When hexagonal Gd2O3 (space group P-3m1) (-3% uniaxial strain along [11-20]) is calculated with DFT-r2SCAN, the hole mass (harmonic mean over directions) is 1.032 m_e and the largest spin moment on one atom is 6.750 μB.
When CsLiSe2 (space group P63/mmc) is calculated with PBE+D4, the hole mass (harmonic mean over directions) is 0.997 m_e.
When In2GaAlO6 (space group R3) (+1% uniaxial strain along [0001]) is calculated with DFT-PBEsol, the hole mass (harmonic mean over directions) is 1.638 m_e, the energy relative to the unstrained cell is 0.558 meV/atom and the uniaxial stress, positive in tension is 2.031 GPa.
When rhombohedral F4 Li1 Sc1 (space group #166) is calculated with PW91 (remark: doubtful), the hole mass (harmonic mean over directions) is 2.496 m_e.